hydroxylated α-cristobalite SiO2(101) (single silanols, 4.9 OH/nm²), Mg atom (in HMgO; bonded to O, and to 3 O of the surface) of the adsorbed product of the step O-Mg(C5H5)* + H2O → O-Mg(OH)* + CpH (earlier: MgCp2 binds at O-H and loses Cp as CpH), adsorbate coverage of 0.61 per nm² by r²SCAN on r²SCAN+rVV10 geometries (remark: the product may have lower forms) -> Bader charge of Mg (ground state) 1.69 e, Bader charge of Mg (with the core hole, counting its charge) 2.34 e, adsorbate's gain of Bader electrons with the core hole (which overstates the charge transfer) 0.26
isolated neutral Li–Kr atom pair, energetically most favorable electronic state identified by scalar-relativistic r²SCAN -> highest occupied orbital energy (0.8 Å apart) -3.04 eV, highest occupied orbital energy (0.9 Å apart) -3.26 eV, highest occupied orbital energy (1 Å apart) -3.24 eV, highest occupied orbital energy (1.1 Å apart) -3.10 eV, highest occupied orbital energy (1.2 Å apart) -2.97 eV, highest occupied orbital energy (1.3 Å apart) -2.87 eV
reaction C3H8(g) + e⁻ → C2H5⁻(g) + CH3(g), parent molecule: propane by r²SCAN-D4//ωB97X-D3(BJ) (remark: not checked against measurements) -> thermochemical threshold energy at 0 K 3.81 eV
O2 occupying one Se site in an unsupported 1T-phase HfSe2 monolayer by hybrid DFT (HSE06) (remark: the same atoms are lower as another defect; such values missed their lab check) -> transition level above valence band (0/-2) 0.80 eV, transition level below conduction band (0/-2) 0.56 eV, transition level relative to the vacuum level (0/-2) -5.34 eV